Compound & Space group & System & experiment & Functional & Remark & Result \\
\hline
Rb$_2$PbSe$_2$O$_6$ & R$\bar{3}$m & - & - & r2SCAN+rVV10 & - & rigidity modulus 17 GPa; Young's modulus (Y) 46 GPa \\
GaCa$_2$N & Cmcm & - & - & DFT-r2SCAN & - & calculated density 3.35 g cm⁻³; energy above the lowest-energy combination of other phases 56 meV atom⁻¹; E$_{coh}$ 3.72 eV per atom; D(E$_F$) 0.31 per eV per atom \\
Fe2TeO6 & P42/mnm & - & - & r2SCAN+U & - & calculated density 5.72 g cm⁻³ \\
monoclinic TaBiBa$_2$O$_6$ & - & light: sun, lifetime: 1, gap: HSE06, bands: semilocal, hole mobility: 0.98 & - & a photovoltaic cell's simulation (drift-diffusion from r2SCAN and HSE06, with an input set by hand) & with an input set by hand & PCE under solar illumination 2.31 %; open-circuit voltage (V$_{OC}$) in sunlight 2.13 V; J$_{sc}$/P$_{in}$ under sunlight 15 mA/W; solar cell fill factor in sunlight 73 % \\
ZnHf & Pm$\bar{3}$m & - & - & DFT-r2SCAN & - & heat of formation -0.24 eV per atom \\
ZnNiDy$_4$ & F$\bar{4}$3m & - & - & DFT-r2SCAN & 4f moments left out & net magnetization 0.00 μ_B/atom \\
Ni$_6$Y$_3$Ge$_2$ & Im$\bar{3}$m & - & - & PBEsol+DMFT at 600 K with a fixed double counting & - & magnetic-ion contribution to the states at the poorer edge of the DMFT gap (0 if there is no gap or a wide band sets it) 0.00 % \\
SrCo4B4 & P42/n & (100) surface & - & DFT-r2SCAN & - & work function Φ 2.54 eV \\
NaKS$_2$O$_7$(001) & P$\bar{1}$ & - & - & r2SCAN+rVV10 & - & specific surface energy 0.32 J/m2 \\
Fe$_8$N & I4/mmm & - & saturation moment per atom = 2.7 μB (apparent average per Fe atom) & DFT-r2SCAN & - & net magnetization 2.34 μ_B/atom \\
In$_2$CuPS$_2$ & I$\bar{4}$m2 & - & - & DFT-r2SCAN & - & rigidity modulus 29 GPa; Young's modulus (Y) 76 GPa \\
rucklidgeite (Bi$_2$PbTe$_4$) & R$\bar{3}$m & - & - & r2SCAN+rVV10 & - & net magnetization 0.00 μ_B/atom \\
Fe2ReAl & P4/mmm & - & - & DFT-r2SCAN & - & rigidity modulus 101 GPa; Young's modulus (Y) 257 GPa \\
CoSrSi$_3$ & I4mm & - & - & DFT-r2SCAN & - & shear strain corresponding to the ideal shear strength 32 %; (001)[100] ideal shear strength 13.7 GPa \\
MnLa$_2$Ge$_4$ & Amm2 & - & - & DFT-r2SCAN & - & max. atomic moment 3.46 μ_B; magnetization 0.00 T; absolute spin polarisation at the Fermi level 0.00 %; energetic preference for ferromagnetism over the lowest-lying alternative ordering -30 meV per magnetic atom \\
ScLiSe$_2$ & R$\bar{3}$m & - & - & r2SCAN+rVV10 & - & heat of formation -1.84 eV per atom \\
Gd2S3-type scandium(III) oxide & - & - & Sc2O3 (Ia-3): cohesive energy = 7.07 eV per atom (heats of formation); Sc2O3 (cubic, Ia-3): density = 3.86 g/cm³ (293 K) & DFT-r2SCAN & - & calculated density 4.44 g cm⁻³; energy above the lowest-energy combination of other phases 151 meV atom⁻¹; E$_{coh}$ 7.02 eV per atom \\
GaFe$_4$Mn(11$\bar{2}$0) & P$\bar{3}$m1 & - & - & DFT-r2SCAN & - & specific surface energy 2.07 J/m2 \\
CsCaN$_3$O$_6$ & R3 & - & - & DFT-r2SCAN & - & K$_0$ 29 GPa \\
Mn$_2$BaO$_4$ & Pbcn & - & - & r2SCAN+U & - & net magnetization 0.00 μ_B/atom \\
SnIn$_2$ZnO$_6$ & R3 & - & - & r2SCAN+rVV10 & - & calculated density 7.09 g cm⁻³; energy above the lowest-energy combination of other phases 33 meV atom⁻¹; E$_{coh}$ 4.59 eV per atom \\
ZnCd$_4$O$_5$ & Cmc2$_1$ & - & - & DFT-HSE06 & - & net magnetization 0.00 μ_B/atom \\
half-Heusler BiNiMg & F$\bar{4}$3m & - & - & DFT-r2SCAN & - & rigidity modulus 41 GPa; Young's modulus (Y) 104 GPa \\
MoTiB$_2$ & Amm2 & - & - & DFT-r2SCAN & - & average volume per atom 10.2 Å^3/atom \\